First-principles data

MoAlSi (P3212) by DFT-r2SCAN → reflection dip wavelength λ_dip 510 nm, R_min at the reflectivity dip 41 %
Ru2TiGe (P4/mmm) by DFT-r2SCAN → reflection dip wavelength λ_dip 390 nm, R_min at the reflectivity dip 53 %
Ba2CuZn6Ga (#166) by DFT-r2SCAN → reflection dip wavelength λ_dip 580 nm, R_min at the reflectivity dip 58 %
La2MgPd4Al3 (#115) by DFT-r2SCAN → reflection dip wavelength λ_dip 400 nm, R_min at the reflectivity dip 32 %